Calculated properties

Crystal & Space group & Case & Theory & Result \\
\hline
trigonal SnPtS$_3$Te & P3m1 & neutral V$_{Te}$ defect, supercell of 24 atoms & rev-vdW-DF2 & mean outward shift of the defect site's first shell of neighbours -0.202 Å; largest shift of a host atom 0.378 Å \\
monoclinic MgCdZnSe$_3$ & Cm & neutral V$_{Mg}$ defect, supercell of 36 atoms & r²SCAN & mean outward shift of the defect site's first shell of neighbours -0.070 Å; largest shift of a host atom 0.170 Å \\
tetragonal Sr$_3$Ni$_4$Sb$_4$ & I$\bar{4}$2m & neutral Sb$_{Ni}$ defect, supercell of 33 atoms & r²SCAN & mean outward shift of the defect site's first shell of neighbours 0.440 Å; largest shift of a host atom 0.882 Å \\
orthorhombic CrAu$_5$ & Cmmm & neutral V$_{Cr}$ defect, supercell of 24 atoms & GGA-PBEsol & mean outward shift of the defect site's first shell of neighbours -0.018 Å; largest shift of a host atom 0.040 Å \\
hexagonal Ti$_3$Ir$_2$Ga$_3$ & P$\bar{6}$2m & neutral Ga$_{Ti}$ defect, supercell of 24 atoms & r²SCAN & mean outward shift of the defect site's first shell of neighbours 0.011 Å; largest shift of a host atom 0.088 Å \\
rhombohedral InGa$_3$P$_3$As & R3m & neutral P$_{Ga}$ defect (site 2 of 3), supercell of 32 atoms & r²SCAN & mean outward shift of the defect site's first shell of neighbours -0.037 Å; largest shift of a host atom 0.126 Å \\
cubic TaIrCo$_4$ & F$\bar{4}$3m & neutral V$_{Ir}$ defect, supercell of 24 atoms & r²SCAN & mean outward shift of the defect site's first shell of neighbours 0.002 Å; largest shift of a host atom 0.040 Å \\
Hf3TaNb3C7 & Cm & neutral C vacancy (site 5 of 7), 42-atom cell & r²SCAN & mean outward shift of the defect site's first shell of neighbours 0.119 Å; largest shift of a host atom 0.164 Å \\
tetragonal Cu$_{14}$ZnIn & P4/mmm & neutral V$_{Cu}$ defect (site 1 of 5), supercell of 32 atoms & r²SCAN & mean outward shift of the defect site's first shell of neighbours -0.031 Å; largest shift of a host atom 0.047 Å \\
orthorhombic W$_2$MoReS$_8$ & Imm2 & neutral Mo$_{W}$ defect, supercell of 24 atoms & r2SCAN+rVV10 & mean outward shift of the defect site's first shell of neighbours 0.002 Å \\
tetragonal TaCuAl$_2$ & P4/mmm & neutral Cu$_{Al}$ defect, supercell of 32 atoms & r²SCAN & mean outward shift of the defect site's first shell of neighbours -0.028 Å; largest shift of a host atom 0.094 Å \\
orthorhombic TaVO$_5$ & Pmc2$_1$ & neutral Vac$_{O}$ defect (site 5 of 5), supercell of 28 atoms & GGA-PBEsol & mean outward shift of the defect site's first shell of neighbours 0.445 Å; largest shift of a host atom 0.512 Å \\
Ta2WRu9 & P4/mmm & neutral Ta-on-W antisite, 48-atom cell & r²SCAN & mean outward shift of the defect site's first shell of neighbours 0.034 Å; largest shift of a host atom 0.035 Å \\
tetragonal La$_2$Ni$_4$AgP$_3$ & P$\bar{4}$m2 & neutral V$_{La}$ defect, supercell of 30 atoms & GGA-PBEsol & mean outward shift of the defect site's first shell of neighbours -0.064 Å; largest shift of a host atom 0.663 Å \\
Mo3ReS4Se4 & Pmm2 & neutral selenium vacancy (next to 3 Mo), calculated in a cell of 24 atoms & r2SCAN+D3(BJ) & mean outward shift of the defect site's first shell of neighbours -0.040 Å; largest shift of a host atom 0.112 Å \\
cubic Hf$_6$PtBi & Pm$\bar{3}$ & neutral Bi$_{Hf}$ defect, supercell of 32 atoms & r²SCAN & mean outward shift of the defect site's first shell of neighbours 0.061 Å; largest shift of a host atom 0.163 Å \\